hexagonal Sc$_{5}$Ga$_{3}$ in P6$_{3}$/mcm by B3LYP → lattice constant a 8.116 angstrom, unit-cell edge length c 6.114 angstrom; vs experiment: a = 8.067, c = 6.036 Å (Si3Mn5 type)